First-principles data

DFT (r2SCAN) gives the point defect Rh$_\text{Hf}$ in monoclinic HfO$_2$ (P2$_1$/c, no. 14) (net spin 1 μB at charge -2 and 0 μB at charge -3, in a metastable form at charge -2) (remark: the host also self-traps holes; such energies were too low in their lab check) a vertical emission energy for radiative hole capture at charge state -3 of 2.45 eV and a vertical absorption energy for exciting a valence band electron to the defect at charge -2 of 4.19 eV.